Computed values

compound  case  method  remark  result
low-cristobalite SiO2(101) with 4.9 Si-H per square nanometre  etch step (*O)3SiH + H2O(g) → (*O)2SiH(OH) + *OH (H2O breaking the Si-O back bond), simulation cell of 1.63 nm²  HSE06-D3(BJ)//r2SCAN+rVV10 with a ωB97M-V cluster correction  not checked against measurements  pre-reaction adsorption energy (negative = favorable) -0.22 eV; reaction energy from separated reactants to product 0.51 eV
β-phase Si3N4(0001) at coverages of 6.0 NH2 nm⁻² and 6.0 NH nm⁻²  reaction N-SiH2(NHtBu)* + NH2 → N-SiH(NHtBu)* + NH3 (hydrogen abstraction by a radical; following N-H* + SiH2(NHtBu)2 → N-SiH2(NHtBu)* + tBuNH2; the grafted Si is bonded to one NH of the surface), in-plane supercell area of 1.50 nm²  RPBE//r2SCAN+rVV10  not checked against measurements; no other adsorption site was searched  adsorption energy prior to reaction (negative values indicate binding) 0.00 eV